Computed values

When the reaction O-Hf(NEtMe)3* + H2Se → O-Hf(NEtMe)2(SeH)* + HNEtMe (co-reactant's ligand exchange; following O-H* + Hf(NEtMe)4 → O-Hf(NEtMe)3* + HNEtMe; the grafted Hf is bonded to one O and one OH of the surface) on α-cristobalite SiO₂(101) with 4.9 single Si-OH groups per nm² (1.63 nm² surface cell) is calculated with transition-state theory on RPBE//r2SCAN+rVV10 (remark: r2SCAN+rVV10 missed its lab check on barriers; a lower path may exist), the log10 of the rate in s⁻¹ per unoccupied site for gas-phase reactant at 1 Torr crossing the barrier at 100 °C is -7.5, the log10 of the rate in s⁻¹ per unoccupied site for gas-phase reactant at 1 Torr crossing the barrier at 200 °C is -5.5, the log10 of the rate in s⁻¹ per unoccupied site for gas-phase reactant at 1 Torr crossing the barrier at 300 °C is -4.2 and the log10 of the rate in s⁻¹ per unoccupied site for gas-phase reactant at 1 Torr crossing the barrier at 400 °C is -3.2. We ran LAK on r2SCAN geometries on the metal atom (of those within 4 Å) whose 1s level changes most at an O vacancy (charge +2) in melt-quenched amorphous InGaZnO₄ (quench rate 270 K/ps) (remark: such values missed their lab check; a learned potential made the glass; most sites include a lasting rearrangement of the glass) and found that its ⁶⁷Zn QCC magnitude (C_Q), avg. of 11 sites where the metal is Zn is 41.1 MHz, its smallest absolute ⁶⁷Zn NQCC (C_Q) of 11 sites with Zn in that position is 15.3 MHz, its ⁶⁷Zn NMR quadrupolar coupling magnitude abs(C_Q), highest of 11 Zn sites is 60.7 MHz, its ⁶⁷Zn C_Q magnitude std. dev. (1σ, 11 Zn sites) is 13.3 MHz, its size of the quadrupole coupling C_Q of ⁶⁷Zn (mean over the 5 sites where it's bonded to 3 O) is 52.1 MHz and its size of the quadrupole coupling C_Q of ⁶⁷Zn (mean over the 6 sites where it's bonded to 4 O) is 32.0 MHz. When fluorine incorporated in place of oxygen in an amorphous In-Zn-O network (In-to-Zn ratio of 1 to 2) (site average) is calculated with DD-PBE0 (remark: a learned potential made the glass; not checked against measurements; the sites that gave a value needn't be typical), the ΔE_rxn of O vacancy filling (½F₂ reference, charge 0 → +1, EF = EC, negative when favored) is -4.09 eV. When an O atom (neighbours Ga at 1.88 Å (which has 3 O), Ga at 1.89 Å (4 O), Zn at 2.09 Å (4 O); 3.22 Å from the defect) at an O vacancy (charge +1; the missing O was bonded to 2 Ga and 1 Zn; nearest metals Ga at 1.9 Å, Zn at 2.3 Å, Ga at 2.4 Å, Ga at 2.9 Å and Ga at 3.3 Å) in a-Ga-Zn-O (cation ratio Ga:Zn = 2:1) is calculated with DFT-r2SCAN (remark: a learned potential made the glass; this form is never the stable one in HSE06), the l = 0 component of the spin population in the atom's PAW augmentation sphere is 0.003 electrons and the p-projected spin density integrated over the atomic PAW sphere is 0.051 electrons. When a pair of neutral B and Ba atoms in vacuum (head-on impact, CM-frame energies, lowest electronic state obtained) is calculated with scalar-relativistic ωB97M-V (remark: not checked against measurements), the r_min at 1000 eV is 0.4158 Å and the r_min at 3000 eV is 0.2607 Å. We ran DFT-HSE06 on PdGa5 (I4/mcm) (r2SCAN structure) and found that its ballistic conductance per unit area across the (001) plane is 0.541 ×10¹⁵ S/m², its ballistic conductance per unit area across the (100) plane is 0.284 ×10¹⁵ S/m², its ballistic conductance per unit area across the (110) plane is 0.275 ×10¹⁵ S/m², its ballistic conductance per unit area across the (101) plane is 0.397 ×10¹⁵ S/m² and its ballistic conductance per unit area across the (111) plane is 0.362 ×10¹⁵ S/m². We ran ωB97M-V//ωB97X-D3(BJ) on the gas-phase oxidative addition of N₂H₄ to Ru(CO)₃ to form Ru(NH₂)₂(CO)₃ (remark: spin-contaminated) and found that its κ_Eck at 100 °C for the highest-lying TS is 0.99, its κ_Eck at 200 °C for the highest-lying TS is 0.95, its κ_Eck at 300 °C for the highest-lying TS is 0.93 and its κ_Eck at 400 °C for the highest-lying TS is 0.93. We ran RPBE//rev-vdW-DF2 on an adlayer of SiH on Si-terminated C54-TiSi2(111) (1.36 nm² cell) (remark: not checked against measurements) and found that its adsorbate formation energy averaged over the layer, 0.7 nm⁻², with chemical potentials set by SiH₄(g) and H₂(g) is 0.19 eV. When a Zn atom (bonded to 4 O at 1.96 to 2.12 Å) in a-InGaZnO (In:Ga:Zn = 2:1:1) (quenched structure 6, no defects) is calculated with HSE06 on r2SCAN geometries (remark: such values missed their lab check; a learned potential made the glass), the ⁶⁷Zn quadrupolar coupling constant C_Q is -24.9 MHz. We ran B3LYP-D4/C-PCM with no outer waters on the aqueous species LaF₄(H₂O)₃⁻ (distorted pentagonal bipyramidal, singlet) and found that its minimum bond length r_min(La–F) is 2.314 Å, its longest La–F bond is 2.376 Å, its shortest La–Ow bond distance is 2.813 Å and its longest La–OH2 bond length is 2.916 Å. When the dissociation of adsorbed AlHCl into adsorbed AlCl and H on the Al/Ni-terminated NiAl(110) surface is calculated with r2SCAN+rVV10//rev-vdW-DF2 (remark: the same calculation in rev-vdW-DF2 missed its lab check), the ETS − EIS, with the adsorbed reactant as initial state is 0.06 eV. When H₂(ads) → 2 H(ads) on Ru(101̄5) is calculated with harmonic transition-state theory on optB88-vdW//rev-vdW-DF2 (remark: the same calculation in rev-vdW-DF2 missed its lab check on barriers; it probably has a faster way to split), the base-10 logarithm of the forward reaction rate constant in s⁻¹ at 200 °C is 12.1, the base-10 logarithm of the forward reaction rate constant in s⁻¹ at 300 °C is 12.3, the base-10 logarithm of the forward reaction rate constant in s⁻¹ at 400 °C is 12.4, the log10 of the reverse rate coefficient in s⁻¹ per surface site at 300 °C, for unit coverages of the reacting species is 7.0 and the log10 of the reaction probability per gas-surface collision at 300 °C is 0.0.